Simulation summary

When triclinic Y4N2STeSe (P-1) (P-1-type order, 80% pairs of dissimilar atoms) is calculated with DFT-LDA, the hole eff. mass (directional harmonic avg.) is 0.446 m₀.
When cubic Kr (Fm-3m) (at 1 GPa) is calculated with GLLB-SC, the hole eff. mass (directional harmonic avg.) is 1.980 m₀.
We ran LMBJ on 1T-PtS2 (+3% biaxial strain parallel to (10-10)) and found that its hole eff. mass (directional harmonic avg.) is 0.681 m₀.
We ran r2SCAN+rVV10 on monoclinic C14H10 (P21) (at 2 GPa) and found that its hole eff. mass (directional harmonic avg.) is 1.740 m₀.
We ran GAM on monoclinic GaInO3 (P2/m) (remark: doubtful) and found that its hole eff. mass (directional harmonic avg.) is 1.661 m₀.
When triclinic C16H14IN3S2 (P1) is calculated with r2SCAN+rVV10, the hole eff. mass (directional harmonic avg.) is 8.273 m₀.
When cubic Cs2NaCoC6N6 (Fm-3m) (+3.6% (001) biaxial strain, out-of-plane dimension fixed) is calculated with HSE06 hybrid DFT (remark: doubtful), the hole eff. mass (directional harmonic avg.) is 5.312 m₀.
We ran vdW-DF-C09 on MgCdZn4S6 (Cm) and found that its hole eff. mass (directional harmonic avg.) is 0.484 m₀.
We ran r2SCAN meta-GGA on trigonal Ba3HfMn2O9 (P-3m1) (+1.5% shear deformation between [0001] and [11-20]) (remark: doubtful) and found that its hole eff. mass (directional harmonic avg.) is 1.366 m₀.
We ran HLE17 on wolframite-type InVO4 (P2/c) (+2% biaxial strain in the (100) plane, other dimensions held) and found that its hole eff. mass (directional harmonic avg.) is 1.468 m₀.
We ran HSE06+D3 on triclinic C17H22B10 (P-1) (at 1 GPa) (remark: doubtful) and found that its hole eff. mass (directional harmonic avg.) is 3.693 m₀.
We ran DFT (PBEsol) on LaYSiN2O2 (P3m1) and found that its hole eff. mass (directional harmonic avg.) is 1.744 m₀.
When monoclinic RaSrO4 (C2/m) (at 12 GPa) is calculated with r2SCAN meta-GGA (remark: doubtful), the hole eff. mass (directional harmonic avg.) is 2.647 m₀.
We ran DFT-LDA on C10H8Br2F2N2Pt (P-1) (at 0.5 GPa) (remark: doubtful) and found that its hole eff. mass (directional harmonic avg.) is 3.903 m₀.
We ran revTPSS on SrPbSn2O6 (P4/nbm) and found that its hole eff. mass (directional harmonic avg.) is 1.294 m₀.
When trigonal Li2ThBi2 (P-3m1) is calculated with r2SCAN meta-GGA, the hole eff. mass (directional harmonic avg.) is 0.292 m₀.